When Mn5Fe3N2 (I4/mmm) is calculated with MACE-MPA-0 (machine-learned potential), the S-wave velocity of the polycrystalline material is 3.433 km s⁻¹ and the Debye temperature from elastic constants is 521.0 K. When ordered GeS0.5Te1.5 (Cm) (under biaxial strain of -0.8% in the (001) plane) is calculated with r²SCAN+D3(BJ), the frequency of the lowest Γ-point optical mode (negative values denote imaginary frequencies) is 49.40 cm-1. When ordered Ba0.25Sr0.75NiSi (I4mm) (under biaxial strain of +0.75% in the (100) plane) is calculated with HSEsol, the calculated band-gap energy is 0.00 eV. We ran HISS on ordered TaAs0.5P0.5 (Pmc21) and found that its calculated band-gap energy is 0.00 eV. When intermetallic CaLaRuCu (Amm2) is calculated with MACE-MPA-0 (machine-learned potential) (remark: without LO-TO splitting), the ω_max(Γ) is 179 cm-1. When ordered Sr0.8Ba0.2Te (I4/mmm) is calculated with DFT-PBEsol, the V/N is 37.3 Å³/atom. We ran M08-SO on ordered Ga0.75Al0.25As0.5Sb0.5 (P3m1) and found that its calculated band-gap energy is 1.70 eV. When the lithium strontium titanium oxide Li2SrTiO4 (I-42m) is calculated with PBEsol+D3(BJ), the compression modulus is 93 GPa.